Calculated properties

[GGA-PBEsol] beta-Ga₂O₃, temperature: 300: κL in the highest-conductivity direction (BTE, PBEsol, 300 K) = 20.90 W/mK, directionally averaged isotopically pure lattice thermal conductivity κ_lat at 300 K from the Boltzmann transport equation with the PBEsol functional = 16.39 W/mK, four-phonon scattering fraction for heat-carrying phonons at 300 K (BTE, PBEsol) = 5.3 %, mean free path at which the normalised cumulative κph reaches 0.5 at 300 K in PBEsol BTE calculations = 65.0 nm, lattice thermal conductivity along the a axis at 300 K from the Boltzmann transport equation with the PBEsol functional = 12.38 W/mK, lattice thermal conductivity along the b axis at 300 K from the Boltzmann transport equation with PBEsol = 20.90 W/mK; vs experimental value: thermal conductivity = 0.2 W/(cm K) (β)
[HSE06 hybrid DFT] BeSiAsP (Cc), temperature: 300: largest eigenvalue of the κl tensor at 300 K (HSE06 + BTE) = 88.52 W/mK, κL,avg (300 K, isotopically pure, BTE, HSE06) = 84.96 W/mK, τ_4ph⁻¹/τ_tot⁻¹ for heat-carrying phonons at T = 300 K (HSE06, Boltzmann equation) = 5.0 %, Λ at κ_cum/κL = 0.5 (HSE06 phonon BTE, 300 K) = 617.4 nm, κL along a at 300 K (HSE06, BTE) = 82.69 W/mK, κph,b (300 K, HSE06 BTE) = 82.78 W/mK
[r2SCAN+U] Au₁₁V₆O₂₆ (P1̄) (remark: the magnetic order is undecided): max. atomic moment = 0.37 μB, net magnetization = 0.02 T, unsigned degree of spin polarisation at EF = 67 %, ferromagnetic stabilization energy relative to the lowest competing magnetic order = -1 meV per magnetic atom
[Meep, on r2SCAN] Hf₂Te₃ (R3̄): wire-grid polarisation extinction ratio for 365 nm light = 21.4 dB, wire-grid polarizer transmittance at 365 nm = 68 %
[r2SCAN+DMFT at 600 K with a fixed double counting] Fe₅Ir₄ (I4/mmm): relative change in resistivity for a tenfold reduction in the assumed scattering rate = 24 %, electronic thermal conductivity κe in the paramagnetic state at 600 K from DMFT = 37.2 W/mK
[r2SCAN+rVV10] Sc2NiAs (P21/m), (10-1) surface: surface energy = 1.27 J/m^2
[HSE06 hybrid DFT] Sc₂GeTe₄ (C2/m): theoretical direct band gap = 1.48 eV
[r2SCAN meta-GGA] HfZr₂N (Cmc2₁), (041)-oriented surface: surface energy = 2.06 J/m^2
[r2SCAN meta-GGA] YMgSn (I4/mmm): K0 = 61 GPa
[r2SCAN meta-GGA] Ti6Al2C (Fm-3m): atomic volume = 15.5 A^3/atom
[r2SCAN meta-GGA] CsCl-type MnNi: absolute ratio of negative- to positive-Grüneisen mode contributions to thermal expansion at 300 K, calculated with r²SCAN = 0.00 %, fully quasi-harmonic mean linear thermal expansivity at T = 300 K computed with r2SCAN = 9.7 ×10⁻⁶ K⁻¹
[r2SCAN+rVV10] BiScSe₂ (R3̄m): K0 = 58 GPa
[HSE06+D3] AgPbI₃ (Cmc2₁): atomic volume = 37.7 A^3/atom
[r2SCAN meta-GGA] ThMnCo₄ (Cmmm): atomic volume = 15.0 A^3/atom
[r2SCAN, averaged at 300 K, over all directions] Ga₇Te₁₀ (R32): mean hole effective mass mh* = 3.45 m_0
[r2SCAN+U] Rb₂NiO₂ (I4/mmm), (211)-oriented surface: surface energy = 0.28 J/m^2